interfacial Si dangling bond (O₂Si back-bonds) at the Si(111)/SiO<sub>2</sub> interface, 1.4 Å into the amorphous SiO2 from interface 1, total charge 0, reaction: Si-H → bare Si + H in a nearby bond by r2SCAN + transition-state theory with a kT/h prefactor (remark: one path at one site in one model; the same calculation in HSE06 missed its lab check) → log10 of the zero-point-corrected forward rate per second (at 125 °C) -28.8, log10 of the zero-point-corrected forward rate per second (at 400 °C) -11.5
normal C-O bond close to the 4H-SiC(1-100)/SiO<sub>2</sub> interface, 0.4 Å into the amorphous SiO2 from interface 1, total charge 0, reaction: C-O + H2O → C-OH + H-O by HSE06 + transition-state theory with a kT/h prefactor (remark: one path at one site in one model; may include a change elsewhere in the stack; more than one step, with one saddle converged; the reactants have a lower arrangement; not checked against measurements) → log10 of the zero-point-corrected forward rate per second (at 125 °C) -13.2, log10 of the zero-point-corrected forward rate per second (at 400 °C) -2.3